Simulation summary

Q: What does r2SCAN give for In-site Ga (Ga_{In}) (next to 12 In) in In₇Y (space group Fm3̄m, no. 225) (site fraction 1/28)?
A: The lattice parameter along the a axis is 9.339 Å, the average bond length at the dopant site (12 nearest neighbors) is 3.253 Å and the per-atom volume change ΔV/V0 is -0.877 %.

Q: What does HISS give for a neutral Mg vacancy (V_{Mg}) in a sheet of MgO₄Sn₃ (calculated in a cell of 32 atoms) (remark: doubtful)?
A: The calculated largest Eg near the Fermi energy is 1.777 eV.